Computed values

When Co<sub>4</sub>Ni (space group C2/m) is calculated with vdW-DF2, the magnetization M is 1.41 μB/atom.

When a nanosheet of Mg<sub>2</sub>MnI<sub>6</sub> (space group P-31m) (1 layer) is calculated with LDA+U, the magnetization M is 0.56 μB/atom.

We ran BEEF-vdW on the MnSbTe(001) surface (space group P2<sub>1</sub>/c) (8.9 Å film) (remark: doubtful) and found that its magnetization M is 0.63 μB/atom.

We ran HSEsol on the Mn<sub>2</sub>Ag<sub>2</sub>AlS<sub>6</sub>(110) surface (space group C2/m) (9.7 Å film) and found that its magnetization M is 0.64 μB/atom.